Crystal & System & Functional & Result \\
\hline
the transition state of the gas-phase protolysis In(CH3)3 + CH3CH(CH3)OH → In(CH3CH(CH3)O)(CH3)2 + CH4 & singlet path & ωB97X-D3(BJ) & imag. freq. (abs. value) 1351 cm-1; Hirshfeld fragment charge (first reactant) 0.09 e \\
transition state of the gas-phase ligand exchange CrO2Cl2 + SiH3N(CH3)2 → CrO2(N(CH3)2)Cl + SiH3Cl & singlet path & ωB97X-D3(BJ) & imag. freq. (abs. value) 57 cm-1; Hirshfeld fragment charge (first reactant) -0.07 e \\
transition state of the gas-phase oxidative addition Ru(tmm)(CO)2 + H2S → RuH(tmm)(SH)(CO)2 & triplet path; tmm: trimethylenemethane & ωB97X-D3(BJ) & imag. freq. (abs. value) 617 cm-1; Hirshfeld fragment charge (first reactant) 0.02 e; sum of atomic spin populations over the first reactant 1.57 \\
transition state of the gas-phase protolysis Rh(MeCp)(chd) + HBr → Rh(chd)Br + MeCpH & singlet path; MeCpH: 1-methylcyclopentadiene, chd: 1,3-cyclohexadiene & ωB97X-D3(BJ) & imag. freq. (abs. value) 300 cm-1; Hirshfeld fragment charge (first reactant) 0.47 e \\
gas-phase protonolysis TS for SiHCl$_{2}$N(CH$_{3}$)$_{2}$ + HCl → SiCl$_{3}$N(CH$_{3}$)$_{2}$ + H$_{2}$ & singlet path & ωB97X-D3(BJ) & imag. freq. (abs. value) 785 cm-1; additional inter-reactant Si–H bond distance 1.82 angstrom; Si–H Mayer BO (additional inter-reactant bond) 0.20; Hirshfeld fragment charge (first reactant) 0.18 e \\
gas-phase protonolysis TS for Al(CH$_{3}$)$_{2}$Cl + HBr → Al(CH$_{3}$)BrCl + CH$_{4}$ & singlet path & ωB97X-D3(BJ) & imag. freq. (abs. value) 666 cm-1; Hirshfeld fragment charge (first reactant) -0.08 e \\
the transition state of the gas-phase protolysis TaBr4Cl + HCl → TaBr3Cl2 + HBr & singlet path & ωB97X-D3(BJ) & imag. freq. (abs. value) 554 cm-1; Hirshfeld fragment charge (first reactant) 0.00 e \\
TS of the silylation HfI$_{4}$(g) + Si$_{2}$Cl$_{6}$(g) → Hf(SiCl$_{3}$)I$_{3}$(g) + SiCl$_{3}$I(g) & singlet path & ωB97X-D3(BJ) & imag. freq. (abs. value) 105 cm-1; length of the shorter additional bond between the reactants (Hf-Cl) 2.71 angstrom; Mayer bond order of the shorter additional Hf-Cl bond between the two reactants 0.39; Hf–Cl bond length for the longer additional bond between the two reactants 2.86 angstrom; bond order (Mayer) of the longer extra hafnium–chlorine bond joining the two reactants 0.28; additional inter-reactant Hf–Si bond distance 3.23 angstrom \\
the transition state of the gas-phase protolysis ZrCl4 + PH3 → Zr(PH2)Cl3 + HCl & singlet path & ωB97X-D3(BJ) & imag. freq. (abs. value) 580 cm-1; Hirshfeld fragment charge (first reactant) -0.06 e \\
transition state of the gas-phase ligand exchange InCl3 + Si(CH3)3(N(CH3)2) → In(N(CH3)2)Cl2 + SiCl(CH3)3 & singlet path & ωB97X-D3(BJ) & imag. freq. (abs. value) 119 cm-1; Hirshfeld fragment charge (first reactant) -0.06 e \\
transition state of the gas-phase oxidative addition Ir(hfac)(CO)2 + HI → IrH(hfac)I(CO)2 & singlet path; hfac: hexafluoroacetylacetonate & ωB97X-D3(BJ) & imag. freq. (abs. value) 189 cm-1; Hirshfeld fragment charge (first reactant) 0.11 e \\
transition state of the gas-phase reaction MoH2Cp2 + Si(CH3)(OSiH3)3 → MoH2(CH3)Cp + Si(OSiH3)3(cyclo[CHCHCHCHCH]) & singlet path, step 2 of 2; second reactant: a molecular model of a methyl; surface modeled: a low-k organosilicate & ωB97X-D3(BJ) & imag. freq. (abs. value) 64 cm-1; additional inter-reactant Mo–Si bond distance 2.85 angstrom; Mo–Si Mayer BO (additional inter-reactant bond) 0.37; additional inter-reactant H–Si bond distance 1.98 angstrom; H–Si Mayer BO (additional inter-reactant bond) 0.22; Hirshfeld fragment charge (first reactant) 0.30 e \\
the second transition state in the aqueous cleavage of the Zr-O bond of Zr(OH)3-OZr(OH)3 (a cluster model of ZrO2) by HO2⁻ (keeping its O-O bond) & 3 further explicit waters, etchant at 1 mol/L, a path on which the metal first binds the new group; at this point: H transfer & B3LYP-D4/C-PCM & unsigned wavenumber of the imaginary mode 471 cm-1 \\
the first transition state in the aqueous cleavage of the In-O bond of In(OH)2(H2O)-OSn(OH)3 (a cluster model of an oxide of In, Ga, Zn or Sn, such as IGZO or ITO) by HCl & 3 further explicit waters, etchant at 1 mol/L, its parts already together, a path on which the metal first binds the new group; at this point: In-Cl forms & B3LYP-D4/C-PCM & unsigned wavenumber of the imaginary mode 57 cm-1 \\
transition state of the gas-phase oxidative addition Ir(hfac)(CO)2 + CH3CH2I → Ir(C2H5)(hfac)I(CO)2 & singlet path; hfac: hexafluoroacetylacetonate & ωB97X-D3(BJ) & imag. freq. (abs. value) 376 cm-1; Hirshfeld fragment charge (first reactant) -0.23 e \\
transition state of the gas-phase silylation Ru(acac)2(CO)2 + SiH2Cl2 → Ru(SiHCl2)(acac)(CO)2 + Hacac & singlet path; Hacac: acetylacetone (enol), acac: acetylacetonate & ωB97X-D3(BJ) & imag. freq. (abs. value) 688 cm-1; additional inter-reactant Ru–H bond distance 1.71 angstrom; Ru–H Mayer BO (additional inter-reactant bond) 0.38; Hirshfeld fragment charge (first reactant) 0.09 e \\
transition state of the gas-phase oxidative addition Rh(hfac)(CO) + CH4 → RhH(hfac)(CH3)(CO) & singlet path, step 2 of 2; hfac: hexafluoroacetylacetonate & ωB97X-D3(BJ) & imag. freq. (abs. value) 615 cm-1; Hirshfeld fragment charge (first reactant) 0.02 e \\
the transition state of the gas-phase protolysis SiCl3CH3 + HCl → SiCl4 + CH4 & singlet path & ωB97X-D3(BJ) & imag. freq. (abs. value) 689 cm-1; additional inter-reactant Si–H bond distance 1.81 angstrom; Si–H Mayer BO (additional inter-reactant bond) 0.17; Hirshfeld fragment charge (first reactant) 0.15 e \\
transition state of the gas-phase protolysis Ru(dmpd)2 + HI → Ru(dmpd)I + Hdmpd & singlet path, step 1 of 2; Hdmpd: 2,4-dimethyl-1,3-pentadiene, dmpd: 2,4-dimethylpentadienyl & ωB97X-D3(BJ) & imag. freq. (abs. value) 493 cm-1; additional inter-reactant Ru–H bond distance 1.72 angstrom; Ru–H Mayer BO (additional inter-reactant bond) 0.43; Hirshfeld fragment charge (first reactant) 0.48 e \\
RuHF$_{4}$ + AlH$_{3}$ → RuH$_{2}$F$_{3}$ + AlH$_{2}$F TS (ligand exchange, gas phase) & quartet path & ωB97X-V & imag. freq. (abs. value) 174 cm-1; additional inter-reactant Ru–Al bond distance 3.06 angstrom; Ru–Al Mayer BO (additional inter-reactant bond) 0.16; Hirshfeld fragment charge (first reactant) -0.06 e; sum of atomic spin populations over the first reactant 2.80 \\